At the r²SCAN level, Sr2CaTaO6 (C2/m) shows a magnitude of the O spin magnetic moment with spin-orbit coupling of 0.16 Bohr magnetons and a total spin magnetic moment with spin-orbit coupling of 1.00 μB per formula unit.
At the r²SCAN+rVV10 level, triclinic C2H7GdO8S (P-1) shows a m_e* at 8° from b of 25 m₀.